Compound; System; Functional; Remark; Energy relative to AbBcA BcAaB stacking [meV per unit cell]
a bilayer of α-In2Se3-type Ga2Se3 (fourfold side up) on α-In2Se3-type Ga2Se3 (fourfold side down) in AbBcA AbCcA stacking; sites lettered from the bottom, anions in capitals; HSE06-D3(BJ) on r2SCAN+rVV10 geometries; "not checked against measurements; sensitive to the layer spacing, which this method didn't relax"; 133.64